gaseous VF
functional: ωB97M-V//PBE0-D3(BJ)
ground-state spin multiplicity: 5

gaseous B(SH)2⁺, cation of: bis(sulfanyl)boron
functional: ωB97M-V//ωB97X-D3(BJ)
ground-state spin multiplicity: 1

gaseous Ge(vinyl)⁻, anion of: vinylgermanium
functional: ωB97M-V//ωB97X-D3(BJ)
ground-state spin multiplicity: 3

gaseous WOBr2
functional: ωB97M-V//PBE0-D3(BJ)
remark: a ground state's spin is unsure
ground-state spin multiplicity: 3

gaseous MoCl2(CO)3⁺, cation of: tricarbonyldichloromolybdenum
functional: ωB97M-V//ωB97X-D3(BJ)
ground-state spin multiplicity: 2

gaseous Ti(C6H6)2
functional: ωB97M-V//PBE0-D3(BJ)
ground-state spin multiplicity: 1

gaseous PtS⁻, anion of: platinum monosulfide
functional: ωB97M-V//ωB97X-D3(BJ)
ground-state spin multiplicity: 2

gaseous MoO(Me-amd)⁻, anion of: (N,N'-dimethylacetamidinato)oxomolybdenum
functional: ωB97M-V//ωB97X-D3(BJ)
remark: a ground state's spin is unsure
ground-state spin multiplicity: 3